With r²SCAN, we obtain for Zr₆GeP₂ (space group P6̄2m, hexagonal) an interband ε2 (0.5 eV) of 38, an interband ε2 (0.75 eV) of 35, an interband ε2 (1 eV) of 37, an interband ε2 (1.25 eV) of 36, an interband ε2 (1.5 eV) of 39 and an interband ε2 (2 eV) of 28. Calculations on LaCu₂As₂O₄Se₂ (space group C2/m, monoclinic) with r²SCAN yield an interband ε2 (3 eV) of 3.8 and an interband ε2 (5 eV) of 4.9. Calculations on Mg₂PdAu (space group P4/mmm, tetragonal) with r²SCAN yield an interband ε2 (0.5 eV) of 76, an interband ε2 (0.75 eV) of 31, an interband ε2 (1 eV) of 23, an interband ε2 (1.25 eV) of 12, an interband ε2 (1.5 eV) of 8.6 and an interband ε2 (2 eV) of 7.7. With r²SCAN, we obtain for La₂RhPd₃Sn₄ (space group P4̄m2, tetragonal) an interband ε2 (3 eV) of 9.3 and an interband ε2 (5 eV) of 7.4. Calculations on V₃C₂As (space group P6₃/mmc, hexagonal) with r²SCAN yield an interband ε2 (0.5 eV) of 92, an interband ε2 (0.75 eV) of 44, an interband ε2 (1 eV) of 43, an interband ε2 (1.25 eV) of 37, an interband ε2 (1.5 eV) of 33 and an interband ε2 (2 eV) of 15. Calculations on LaPd₂Zn (space group Pnma, orthorhombic) with r²SCAN yield an interband ε2 (3 eV) of 14 and an interband ε2 (5 eV) of 6.3. With r²SCAN, we obtain for Sr2ScPt4Sn3 (space group P-4m2) an interband ε2 (3 eV) of 11 and an interband ε2 (5 eV) of 5.9. Calculations on ScNb₂C₃ (space group Pnma, orthorhombic) with r²SCAN yield an interband ε2 (0.5 eV) of 75, an interband ε2 (0.75 eV) of 29, an interband ε2 (1 eV) of 15, an interband ε2 (1.25 eV) of 11, an interband ε2 (1.5 eV) of 9.8 and an interband ε2 (2 eV) of 12. With r²SCAN, we obtain for SrCa₃Zn₈ (space group R3m, rhombohedral) an interband ε2 (3 eV) of 4.4 and an interband ε2 (5 eV) of 6.5. Calculations on YZr₂Pd₉ (space group P4/mmm, tetragonal) with r²SCAN yield an interband ε2 (0.5 eV) of 1.7, an interband ε2 (0.75 eV) of 1.2, an interband ε2 (1 eV) of 3.9, an interband ε2 (1.25 eV) of 6.3, an interband ε2 (1.5 eV) of 14 and an interband ε2 (2 eV) of 37. Calculations on Fe₃Co₄ (space group R3̄m, rhombohedral) with r²SCAN yield an interband ε2 (0.5 eV) of 56, an interband ε2 (0.75 eV) of 29, an interband ε2 (1 eV) of 18, an interband ε2 (1.25 eV) of 19, an interband ε2 (1.5 eV) of 20 and an interband ε2 (2 eV) of 17. Calculations on NdCrGe₃ (space group P6₃/mmc, hexagonal) with r²SCAN yield an interband ε2 (3 eV) of 21 and an interband ε2 (5 eV) of 11. Calculations on MgHf5Pd6 (space group Immm) with r²SCAN yield an interband ε2 (3 eV) of 6.4 and an interband ε2 (5 eV) of 13. With r²SCAN, we obtain for Sc₃Zr₈ (space group C2/m, monoclinic) an interband ε2 (3 eV) of 15 and an interband ε2 (5 eV) of 6.2. Calculations on La₃Rh₈Pt (space group R3̄m, rhombohedral) with r²SCAN yield an interband ε2 (0.5 eV) of 73, an interband ε2 (0.75 eV) of 49, an interband ε2 (1 eV) of 47, an interband ε2 (1.25 eV) of 46, an interband ε2 (1.5 eV) of 46 and an interband ε2 (2 eV) of 27. Calculations on YHfZr₂P₄ (space group P2/m, monoclinic) with r²SCAN yield an interband ε2 (0.5 eV) of 45, an interband ε2 (0.75 eV) of 17, an interband ε2 (1 eV) of 9.5, an interband ε2 (1.25 eV) of 7.1, an interband ε2 (1.5 eV) of 7.0 and an interband ε2 (2 eV) of 7.8. Calculations on Sc5RhGa4 (space group P4/mmm) with r²SCAN yield an interband ε2 (3 eV) of 15 and an interband ε2 (5 eV) of 9.4. With r²SCAN, we obtain for MgAlB₄ (space group Immm, orthorhombic) an interband ε2 (0.5 eV) of 29, an interband ε2 (0.75 eV) of 15, an interband ε2 (1 eV) of 6.0, an interband ε2 (1.25 eV) of 3.8, an interband ε2 (1.5 eV) of 3.1 and an interband ε2 (2 eV) of 3.3. With r²SCAN, we obtain for Sr₂Au₃ZnAl₄ (space group P4̄m2, tetragonal) an interband ε2 (3 eV) of 6.5 and an interband ε2 (5 eV) of 5.7. Calculations on Ru₄Ir₅ (space group I4/mmm, tetragonal) with r²SCAN yield an interband ε2 (0.5 eV) of 129, an interband ε2 (0.75 eV) of 62, an interband ε2 (1 eV) of 58, an interband ε2 (1.25 eV) of 48, an interband ε2 (1.5 eV) of 46 and an interband ε2 (2 eV) of 41. With r²SCAN, we obtain for AuSc₆S₄ (space group Cmcm, orthorhombic) an interband ε2 (0.5 eV) of 62, an interband ε2 (0.75 eV) of 36, an interband ε2 (1 eV) of 26, an interband ε2 (1.25 eV) of 25, an interband ε2 (1.5 eV) of 17 and an interband ε2 (2 eV) of 11. Calculations on Y₂Au₂Zn₃ (space group C2/m, monoclinic) with r²SCAN yield an interband ε2 (3 eV) of 7.6 and an interband ε2 (5 eV) of 6.6. Calculations on TaMoPt₂ (space group P4/mmm, tetragonal) with r²SCAN yield an interband ε2 (0.5 eV) of 38, an interband ε2 (0.75 eV) of 36, an interband ε2 (1 eV) of 36, an interband ε2 (1.25 eV) of 45, an interband ε2 (1.5 eV) of 39 and an interband ε2 (2 eV) of 34. Calculations on Sc₆GeSb₂Te₃ (space group C2/m, monoclinic) with r²SCAN yield an interband ε2 (0.5 eV) of 5.0, an interband ε2 (0.75 eV) of 3.0, an interband ε2 (1 eV) of 5.2, an interband ε2 (1.25 eV) of 8.3, an interband ε2 (1.5 eV) of 9.7 and an interband ε2 (2 eV) of 12.